## InAl2Sb3 in P3m1, no. 156
DFT (r2SCAN) results
remark: doubtful: differences from other cells or methods may come from unequal k-meshes, smearings or other settings
ΔE_f: -0.2 eV/atom

## BaAgMnF6 in Cc, no. 9
PBE+U results
ΔE_f: -2.9 eV/atom